Computed values

At the RPBE at r²SCAN's lattice level, Sc on Si's site next to Si on C's site in 4H-SiC (P63mc) (4H polytype, charge 0, C3v symmetry) shows a mean Si–Si distance (defect Si to 3 neighbours) of 2.175 angstrom.